Simulation summary

Q: What does TASK give for interstitial O near the interface of SiO2 on the polar faces of 4H-SiC (3.1 Å into the amorphous SiO2 from interface 1, the Si face, (0001), of 4H-SiC against SiO2, bonded to 1 O + 1 Si at charge 0, bonded to 2 Si at charge -2) (remark: one site in one model; shallow levels aren't counted)?
A: The most stable defect charge state at the valence-band edge of 4H-SiC is 0.00 e and the stable charge state at the CBM of 4H-SiC is -2 e.